1. monoclinic Rh2ZrS5 (C2/m): r2SCAN+rVV10 volume 18.7 Å³ per atom
2. orthorhombic ScTh3P2O3N (Imm2): DFT (r2SCAN) net moment 0.00 μB per atom
3. tetragonal AcFe2Ge2 (I4/mmm), j: 0.95, double counting: fixed, bands: r2scan, kelvin: 600: r2SCAN+DMFT at 600 K with J = 0.95 eV and a fixed double counting, paramagnetic paramagnet's gap by DMFT 0.0 eV, paramagnet's largest lasting local moment along one axis by DMFT 1.40 μB, largest instantaneous local moment along one axis by DMFT 2.23 μB
4. tetragonal Fe4Rh3Ir9 (P4/mmm): DFT (r2SCAN) shear modulus 155 GPa, Young's modulus 395 GPa
5. orthorhombic K2CoO3 (Cmce): DFT (r2SCAN) net moment 0.00 μB per atom
6. Ga2MoSe6 (P21/c): r2SCAN+rVV10 volume 25.5 Å³ per atom
7. triclinic Y2RuO7 (P-1): r2SCAN+rVV10 (remark: the magnetic order is undecided) net moment 0.00 μB per atom
8. TiBN2 (P21): DFT (r2SCAN) density 4.08 g/cm³, energy above competing phases 93 meV/atom, cohesive energy 6.68 eV/atom, states at Fermi level 0.21 per eV per atom